First-principles data

Al6Cu4Sr [P-6m2] | r²SCAN | ε″ (interband, 3 eV): 17 | ε″ (interband, 5 eV): 4.9
Nb3V3Rh2 [Pmm2] | r²SCAN | ε″ (interband, 3 eV): 17 | ε″ (interband, 5 eV): 12